First-principles data

* Br-covered Ta(110) (0.8 Br atoms per nm² on the terrace), etch step *Ta + *Br → TaBr(g) (the Ta is an adatom, and takes Br from the terrace), surface unit cell of 1.23 nm²: r²SCAN+rVV10 q_Bader(Br, reacting atom) at the TS -0.67 e